YScN2 in P4/mmm, (110) surface, 7.0 Å film
functional: PET-OMAD-S (machine-learned potential)
surface energy: 1.10 J/m2

ordered Ga0.4Al0.6 (010) surface in No. 12, 7.4 Å film
functional: r2SCAN
remark: doubtful: it includes the strain energy of another functional's geometry
surface energy: 0.78 J/m2

RhNiAs in P4/nmm, (100) surface, 7.1 Å film
functional: SevenNet-l3i5 (machine-learned potential)
surface energy: 1.17 J/m2

Ge2N2O (010) surface in No. 36, 5.8 Å film
functional: PBE
surface energy: 1.45 J/m2

CuPt-ordered InGaSb2 in R3m, (11-20) surface, 11.2 Å film
functional: r2SCAN+D4
remark: doubtful: it includes the strain energy of another functional's geometry
surface energy: 0.55 J/m2

InBP2 (11-20) surface in No. 160, 3.7 Å film
functional: WC
surface energy: 0.29 J/m2

YScInN3 (010) surface in No. 44, 4.7 Å film
functional: PBEsol
remark: doubtful: it includes the strain energy of another functional's geometry
surface energy: 1.10 J/m2

CaCo2Ge2 (101) surface in No. 139, 7.4 Å film
functional: PBE
surface energy: 1.41 J/m2